Within r2SCAN+rVV10, tricarbonyl(trimethylenemethane)ruthenium adsorbed on a full inhibitor layer of 2,2,6,6-tetramethyl-3,5-heptanedione (enol) (bound by Hthd + OH* → C11H19O2* + H2O; 1.4 per nm²) on amorphous SiO2 with 4.1 OH per nm² (1.45 nm² cell) (remark: not checked against measurements; one patch of a glass that a learned potential made; the reference layer relaxed to a lower form; the slab has a lower form) is found to have an E_ads of the molecule (negative = bound) of -0.55 eV.